Computed values

We ran PET-MAD-S 1.6 (machine-learned potential) on CuScTe2 in R-3m and found that its mean atomic volume is 24.4 Å³/atom.
When HgCdSe2 in P3m1 (on the lattice of HgZnSe2) is calculated with GGA-PBEsol, the average distance from each atom to its closest neighbor is 2.544 angstrom and the average of the 4 shortest interatomic distances from the Cd site is 2.538 angstrom.
We ran r2SCAN meta-GGA on Ga3P2As in Cm and found that its mean atomic volume is 21.0 Å³/atom.
When HfNbTiO6 in Imm2 is calculated with GGA-PBE, the largest single-site spin moment (m_max) is 0.404 μB.